Simulation summary

Calculations on the (31-1) surface of Nb2Cr2C3 [C2/m] (ending in Cr over Nb2C3) with r²SCAN yield a surface formation energy of 1.90 J/m2. With r²SCAN, we obtain for the SrCa₂LaAu₄ (011̄2) surface [R3̄m] (outermost layer half a plane of Ca, subsurface 2 Au) a surface formation energy of 0.76 J/m2. With r2SCAN+rVV10, we obtain for the (101) surface of TlSe-type InGaSe2 [I4/mcm] (ending in Se over InGa) a surface formation energy of 0.52 J/m2. With r2SCAN+U+rVV10, we obtain for the Tl₂MnF₅·H₂O (100) surface [Cmcm] (outermost layer Tl, subsurface F) a surface formation energy of 0.30 J/m2. With r²SCAN, we obtain for the Al₄SiC₄ (112̄0) surface [P6₃mc] (outermost layer Al₄SiC₄, subsurface Al₄SiC₄) a surface formation energy of 1.97 J/m2. With r2SCAN+rVV10, we obtain for the CaCl₂·6H₂O (101̄0) surface [P321] (outermost layer H, subsurface ClH₂) a surface formation energy of 0.31 J/m2. With r²SCAN, we obtain for the La₅Ge₆ (001) surface [Cmmm] (outermost layer half a plane of La₂Ge₄, subsurface La₃Ge₂) a surface formation energy of 1.24 J/m2. With r2SCAN+U, we obtain for the CaMnTeO₆ (112̄1) surface [P312] (outermost layer half a plane of O, subsurface half a plane of CaO₂, half a plane of O and MnTe) a surface formation energy of 1.42 J/m2. With r2SCAN+rVV10, we obtain for the (110) surface of As2SeS2 [P21/c] (ending in half a plane of S over As, half a plane of S, As, S, As, half a plane of S and Se) a surface formation energy of 0.34 J/m2. With r2SCAN+U, we obtain for the Cs₂KFeF₆ (111) surface [Fm3̄m] (outermost layer half a plane of K, subsurface Cs) a surface formation energy of 0.39 J/m2. With r²SCAN, we obtain for the CaCoNiSi₂ (001) surface [I4̄m2] (outermost layer half a plane of Ca, subsurface Si) a surface formation energy of 1.42 J/m2. With r²SCAN, we obtain for the (10-11) surface of Ca3N2 [R-3c] (ending in Ca over N, Ca and N) a surface formation energy of 1.30 J/m2. Calculations on the Hf₄BN₃ (110) surface [Pm3̄m] (outermost layer half a plane of Hf₂N₂, subsurface Hf₂BN) with r²SCAN yield a surface formation energy of 2.48 J/m2. With r2SCAN+U, we obtain for the (11-20) surface of La2CoMnO6 [R-3] (ending in O over O and O) a surface formation energy of 1.28 J/m2. Calculations on the (110) surface of SrPdSi [P213] (ending in Sr over SrPdSi) with r²SCAN yield a surface formation energy of 1.09 J/m2. With r²SCAN, we obtain for the (11-2) surface of Pd7Ga3 [C2/m] (ending in Pd2Ga over Pd) a surface formation energy of 1.36 J/m2.